DFT results

Calculations on MgV$_{2}$P$_{2}$O$_{8}$ (#15) with r2SCAN+U yield a heat of formation of -2.6 eV/atom.
Calculations on C$_{24}$H$_{18}$N$_{4}$O$_{6}$PdS$_{2}$ (#2) with r2SCAN+rVV10 yield a heat of formation of -0.2 eV/atom.
With r2SCAN+rVV10, we obtain for ScKFr$_{2}$Cl$_{6}$ (#225) a heat of formation of -2.5 eV/atom.
Calculations on Na3Sr2SbO6 (C2/m) with r2SCAN yield a heat of formation of -2.2 eV/atom.
Calculations on C$_{2}$H$_{2}$BClF$_{3}$N (#2) with r2SCAN+rVV10 yield a heat of formation of -1.3 eV/atom.
Calculations on YLiCs$_{2}$F$_{6}$ (#225) with r2SCAN yield a heat of formation of -3.6 eV/atom.
Calculations on SrAgScS3 (P21/m) with r2SCAN yield a heat of formation of -1.7 eV/atom.
With r2SCAN, we obtain for NbAlBa$_{2}$S$_{6}$ (#166) a heat of formation of -1.7 eV/atom.
With r2SCAN, we obtain for SnCu$_{4}$Pd$_{7}$ (#164) a heat of formation of -0.2 eV/atom.
With r2SCAN, we obtain for Sr2Cu3AgSb4 (P-4m2) a heat of formation of -0.5 eV/atom.
Calculations on GaIrZrMg (#216) with r2SCAN yield a heat of formation of -0.6 eV/atom.